Computed values

Q: What does r2SCAN+rVV10 shifted to the HSE06 gap give for Tl2UO2S2 [C2/m]?
A: The refractive index at 589 nm (at 56° from c) is 2.60, the refractive index at 589 nm (at 26° from a) is 2.82 and the refractive index at 589 nm (along b) is 2.94.

Task: estimate the r2SCAN+rVV10 shifted to the HSE06 gap result for CsYGeI6 [P312, no. 149].
Answer: refractive index at 589 nm (across c) 2.21 and refractive index at 589 nm (along c) 2.12

Task: estimate the r2SCAN+U+rVV10 shifted to the HSE06 gap result for BiCrBr6 [C2, no. 5].
Answer: refractive index at 589 nm (nearly perpendicular to the ab plane) 2.25, refractive index at 589 nm (at 5° from a) 2.36 and refractive index at 589 nm (along b) 2.36

Task: estimate the r2SCAN shifted to the HSE06 gap result for BaCmF5 [C2/c, no. 15].
Answer: refractive index at 589 nm (at 39° from a) 1.57, refractive index at 589 nm (at 42° from c) 1.58 and refractive index at 589 nm (along b) 1.58

Q: What does r2SCAN shifted to the HSE06 gap give for RaAl2O(BO3)2 [R32, no. 155]?
A: The refractive index at 589 nm (across c) is 1.57 and the refractive index at 589 nm (along c) is 1.52.

Q: What does r2SCAN shifted to the HSE06 gap give for Y3SbO7 [P-1, no. 2]?
A: The refractive index at 589 nm (at 51° from a) is 1.94, the refractive index at 589 nm (at 30° from c) is 1.94 and the refractive index at 589 nm (at 31° from b) is 1.96.

Task: estimate the r2SCAN shifted to the HSE06 gap result for AcTiO3Cl [C2/m, no. 12].
Answer: refractive index at 589 nm (along b) 1.99, refractive index at 589 nm (at 52° from c) 2.01 and refractive index at 589 nm (at 36° from a) 2.05

Q: What does r2SCAN shifted to the HSE06 gap give for Na3Ag3HgCl8 [R-3m]?
A: The refractive index at 589 nm (across c) is 1.84 and the refractive index at 589 nm (along c) is 1.86.

Q: What does r2SCAN shifted to the HSE06 gap with spin–orbit coupling give for Pb5S2I6 [C2/m, no. 12]?
A: The refractive index at 589 nm (at 12° from c) is 3.12, the refractive index at 589 nm (at 20° from a) is 3.18 and the refractive index at 589 nm (along b) is 3.36.

Task: estimate the r2SCAN shifted to the HSE06 gap result for CuZnPdF6 [P-31c, no. 163].
Answer: refractive index at 589 nm (across c) 1.67 and refractive index at 589 nm (along c) 1.66

Task: estimate the r2SCAN shifted to the HSE06 gap result for 4H-ZnS [P63mc].
Answer: refractive index at 589 nm (across c) 2.37 and refractive index at 589 nm (along c) 2.38
As measured, ZnS (wurtzite, P63mc) has a refractive index of 2.372 (at 589 nm, in the basal plane) and a refractive index of 2.358 (at 625 nm, along c).

Q: What does r2SCAN+U shifted to the HSE06 gap give for Ba4CaU3O12 [C2/m, no. 12]?
A: The refractive index at 589 nm (at 18° from c) is 2.09, the refractive index at 589 nm (along b) is 2.10 and the refractive index at 589 nm (at 18° from a) is 2.15.

Q: What does r2SCAN shifted to the HSE06 gap give for Sr2Ca(AsO4)2 [R-3m, no. 166]?
A: The refractive index at 589 nm (across c) is 1.78 and the refractive index at 589 nm (along c) is 1.79.

Task: estimate the r2SCAN+U shifted to the HSE06 gap result for KBaFeO3 [Cmce].
Answer: refractive index at 589 nm (along a) 1.85, refractive index at 589 nm (along b) 1.89 and refractive index at 589 nm (along c) 1.89

Q: What does r2SCAN shifted to the HSE06 gap give for Mg3Ta2O8 [Cmce, no. 64]?
A: The refractive index at 589 nm (along a) is 1.90, the refractive index at 589 nm (along b) is 1.87 and the refractive index at 589 nm (along c) is 1.89.

Task: estimate the r2SCAN+rVV10 shifted to the HSE06 gap result for LiTaCl6 [P-31m].
Answer: refractive index at 589 nm (across c) 2.00 and refractive index at 589 nm (along c) 2.05

Task: estimate the r2SCAN shifted to the HSE06 gap result for BaNi2S3 [P41212].
Answer: refractive index at 589 nm (across c) 2.77 and refractive index at 589 nm (along c) 3.18

Q: What does r2SCAN shifted to the HSE06 gap give for Ba3SrSb2O9 [P-1]?
A: The refractive index at 589 nm (at 47° from b) is 1.88, the refractive index at 589 nm (at 4° from a) is 1.88 and the refractive index at 589 nm (at 39° from c) is 1.89.

Q: What does r2SCAN+rVV10 shifted to the HSE06 gap give for C26H8F2N4S4 [P-1, no. 2]?
A: The refractive index at 589 nm (at 50° from c) is 0.98, the refractive index at 589 nm (at 38° from b) is 1.38 and the refractive index at 589 nm (at 38° from a) is 2.28.

Task: estimate the r2SCAN+rVV10 shifted to the HSE06 gap result for AgNbO(SeO3)2 [Cmcm, no. 63].
Answer: refractive index at 589 nm (along a) 2.05, refractive index at 589 nm (along b) 2.25 and refractive index at 589 nm (along c) 2.30

Task: estimate the r2SCAN shifted to the HSE06 gap result for LiSbTe3O12 [P2, no. 3].
Answer: refractive index at 589 nm (nearly perpendicular to the bc plane) 1.89, refractive index at 589 nm (along b) 1.94 and refractive index at 589 nm (at 7° from c) 1.97

Q: What does r2SCAN+rVV10 shifted to the HSE06 gap give for TlH2Br3 [C2/c, no. 15]?
A: The refractive index at 589 nm (perpendicular to the ab plane) is 1.91, the refractive index at 589 nm (along a) is 2.15 and the refractive index at 589 nm (along b) is 2.21.

Task: estimate the r2SCAN+rVV10 shifted to the HSE06 gap result for NbAsO4 [P-1, no. 2].
Answer: refractive index at 589 nm (nearly perpendicular to the ab plane) 2.11, refractive index at 589 nm (at 48° from a) 2.19 and refractive index at 589 nm (at 35° from b) 2.41

Task: estimate the r2SCAN shifted to the HSE06 gap result for La2CuScSe5 [Cmc2_1, no. 36].
Answer: refractive index at 589 nm (along a) 3.00, refractive index at 589 nm (along b) 3.26 and refractive index at 589 nm (along c) 3.09